crystal	case	theory	remark	result
1L antimonene in contact with NiAl(110)	-	r²SCAN+rVV10 with HSE06 band edges	this method failed a lab check: a barrier's change between two contacts, against spectra	electron Schottky barrier 0.655 eV; hole Schottky barrier 0.814 eV
O interstitial at the PtSi(001)/Si(001) interface	areal density 0.84 × 10¹⁴ cm⁻²	HSE06 hybrid DFT	another sort of site lies lower; an idealized interface; the same calculation in r2SCAN failed its lab check	n-type Schottky barrier Φ$_{Bn}$ 1.05 eV; φ$_B$,p 0.10 eV
diamond(110)/WSi$_2$ interface	-	r²SCAN with HSE06 band edges	this method failed its lab check	electron Schottky barrier 4.37 eV; hole Schottky barrier 0.93 eV
a-Nb$_{0.9}$Sr$_{0.1}$O$_{2.35}$–GaN interface	-	r²SCAN with hybrid band edges	a learned potential made the glass; this method failed a lab check: barrier for electrons	ΔE$_c$ (Nb$_{0.9}$Sr$_{0.1}$O$_{2.35}$ relative to GaN) 0.774 eV